We ran RPBE on r²SCAN geometries on Hf_Ti substitutional defect in amorphous Ti₄₇N₃₃O₂₀ (mean of the per-site values) (remark: not checked against measurements; a learned potential made the glass; sites were chosen for an easy hop of the host's atom) and found that its vacancy binding energy, Eb, with a neighbouring Ti vacancy (positive if attractive) is 0.24 eV, its migration barrier into a neighboring Ti vacancy is 0.93 eV and its activation energy of the vacancy hop relative to that of Ti itself (difference in barriers minus vacancy binding) is -0.26 eV.